DFT results

| crystal | case | functional | remark | result |
|---|---|---|---|---|
| CHC on O-precovered Ru(0001) (3.9 O/nm²) | slab area 1.02 × 10⁻¹⁴ cm² per cell | rev-vdW-DF2 | this method missed its lab check on clean surfaces | formation energy (against CH4(g) and H2(g)) 2.49 eV; change in adsorption energy from the clean surface (positive if weaker) 0.65 eV |
| the aqueous cleavage of the B-N bond of B(NH2)(OH)-NHB(NH2)2 (a cluster model of boron nitride) by F⁻ | 3 further explicit waters, etchant at 1 mol/L, associative path | ωB97M-V/C-PCM//B3LYP-D4 | this method missed its lab check; the change with temperature is unreliable | log10 of the Eyring rate per bond in s⁻¹ (80 °C, 1 mol/L of etchant) -2.3 |
| oxygen interstitial in the subsurface region of θ-CuAl₂(001) (Al-terminated) | least strongly bound atom of the O adlayer (9.6 nm⁻², 7 per cell), lowest-energy site at a depth of up to 2.15 Å, other adatoms remaining on the surface | BEEF-vdW on rescaled rev-vdW-DF2 geometries | the same calculation in rev-vdW-DF2 missed its lab check on pure metals; the layer reconstructs the surface, and other reconstructions may be lower; a host atom moved far off its site | energy relative to O on the surface -0.17 eV |
| OH-terminated amorphous SiO₂ (4.1 OH nm⁻²) | MoCl5 adsorbed on a full inhibitor layer of (3-aminopropyl)triethoxysilane (bound by APTES + H* → SiC7H18NO2* + C2H6O; 1.4 per nm²), less one molecule per cell,, 10 Pa gas pressure, 1.45 nm² cell | transition-state theory on r2SCAN+rVV10 | not checked against measurements; one patch of a glass that a learned potential made; the slab has a lower form; with estimated vibrations | log10 of the equilibrium fractional coverage by the intact molecule, ignoring reactions (400 °C) -2.8 |
| bare cubic TaN(100) | recoil ejection of N from the surface, kick along the outward normal to the N atom, which has 5 N-Ta bonds to the surface and is outermost, 0.77 nm² cell at 0 K | r2SCAN molecular dynamics | not checked against measurements; r2SCAN probably overstates the slab's magnetism; from the kinematics of one elastic head-on hit from behind, so not a sputtering threshold | minimum He ion energy to give the threshold recoil 11.3 eV; minimum Ne ion energy to give the threshold recoil 8.04 eV; minimum Ar ion energy to give the threshold recoil 10.1 eV; minimum Kr ion energy to give the threshold recoil 15.9 eV; minimum Xe ion energy to give the threshold recoil 22.3 eV; minimum electron energy to give the threshold recoil 47.5 keV |
| gas-phase dissociative ionization e⁻ + RhMe(CO)4 → RhMe(CO)3⁺ + CO + 2 e⁻ | - | ωB97M-V//ωB97X-D3(BJ) | not checked against measurements; far from the other functionals | thermochemical threshold energy at 0 K 8.50 eV |
| RuAl(110)-supported Mo_5 cluster (bare support) | unreacted with the surface | PBEsol | the same calculation in r2SCAN+rVV10 missed its lab check | energy of the heaped or upright form less the flat-lying form 0.43 eV |
| antipolar orthorhombic (Pbca) Hf0.5Zr0.5O2 with Ga on 6.25% of the cation sites and compensating vacancies on 1.56% of the O sites | stress-free, one quasi-random Hf15Zr15Ga2O63 cell | LDA | not checked against measurements | shortest edge of the pseudocubic cell 4.959 Å; middle edge of the pseudocubic cell 5.016 Å; longest edge of the pseudocubic cell 5.174 Å |